RuCuAl12 (Amm2), at 2.5 GPa by PBEsol => longest distance from Ru to its first shell of neighbours 2.627 Å, change in volume -2.337 %
RuNbO4 (Cmmm), ε_[010] = -2.4%, uniaxial by PBEsol => longest distance from Ru to its first shell of neighbours 1.998 Å, mean transverse strain 0.424 %